- CsAgBr₂Cl in I4/mmm, No. 139, Se_Cl, site fraction 1/6: r²SCAN (remark: doubtful) largest local spin magnetic moment μ_spin 0.362 Bohr magnetons
- hexagonal TbH₃O₃(0001) surface in P6₃/m, No. 176, 7.0 Å slab: PBEsol largest local spin magnetic moment μ_spin 5.872 Bohr magnetons
- K2VBr6 in Fm-3m, (111) surface, 17.6 Å film: HISS largest local spin magnetic moment μ_spin 1.105 Bohr magnetons
- CsCr₅Se₈ in C2/m, No. 12: HSE06 largest local spin magnetic moment μ_spin 3.230 Bohr magnetons
- ZrRuFeSn(110) surface in F4̄3m, No. 216, 4.4 Å slab: HSE06 largest local spin magnetic moment μ_spin 2.796 Bohr magnetons
- GdTl9Te6 in I4/m: HSEsol largest local spin magnetic moment μ_spin 7.078 Bohr magnetons
- KVCl₆ in F4̄3m, No. 216, neutral v_K, periodic cell with 32 atoms: r²SCAN largest local spin magnetic moment μ_spin 0.051 Bohr magnetons
- V₅O₁₂ in P1, No. 1: TM largest local spin magnetic moment μ_spin 0.752 Bohr magnetons